Calculated properties

RbBa₃Ir₆O₁₉ (space group P2₁, No. 4)
functional: r²SCAN
largest atomic moment: 0.41 μB
magnetisation: 0.00 T
size of the spin polarisation at Fermi level: 0.00 %
lead of parallel spins over the best other order: -9 meV per magnetic atom